Calculated properties

A (123)-oriented surface of Ag2 Fe1 Se4 Sn1 (space group I$\bar{4}$, tetragonal) was studied in r2SCAN (remark: may be polar), where its surface energy equals 0.36 J/m². Within BEEF-vdW, on RPBE's structures, a (100)-oriented surface of rock salt ZrC (space group Fm$\bar{3}$m, cubic) is found to have an adsorption energy of O by BEEF-vdW of -0.34 eV. Within r2SCAN, CaAl2Si2-type BaCd2As2 (space group P-3m1) is found to have a shear modulus of 30 GPa and a Young's modulus of 75 GPa. A (10$\bar{1}$1)-oriented surface of Au2 Ba1 Pd3 (space group P6/mmm, hexagonal) was studied in r2SCAN, where its surface energy equals 1.23 J/m². C4 Ga1 Nb6 (space group Cmcm, orthorhombic) was studied in r2SCAN, where its shear modulus equals 138 GPa and its Young's modulus equals 346 GPa. A (301)-oriented surface of Ba2 Ir3 O9 (space group I23, cubic) was studied in r2SCAN, where its surface energy equals 1.18 J/m². The (210) surface of Gd2Pd2In (space group P4/mbm) was studied in r2SCAN, where its surface energy equals 1.26 J/m². Within PBEsol, D023 HfAl$_{3}$ (space group I4/mmm, tetragonal) is found to have a net magnetic moment of 0.00 μB per atom.